DFT results

Within r²SCAN, As1 Ca4 O1 Sb1 [No. 107] is found to have a rms displacement at 298 K (Ca, c) of 0.104 Å, a rms displacement at 298 K (Ca, perpendicular to c) of 0.103 Å, a rms displacement at 298 K (Sb, c) of 0.082 Å, a rms displacement at 298 K (Sb, perpendicular to c) of 0.090 Å, a rms displacement at 298 K (As, c) of 0.087 Å and a rms displacement at 298 K (As, perpendicular to c) of 0.096 Å.

Within r²SCAN, Cu1 Ge1 S7 Y3 [No. 173] is found to have a rms displacement at 298 K (S, c) of 0.095 Å and a rms displacement at 298 K (S, perpendicular to c) of 0.087 Å.